Computed values

| Crystal | Symmetry | System | Theory | Volume [Å³/atom] |
|---|---|---|---|---|
| Ge2 Li3 Rh6 Si1 | Immm, #71 | - | r2SCAN | 12.3 |
| MgCd2HgTe4 | P-42m | at 1 GPa | r2SCAN | 34.1 |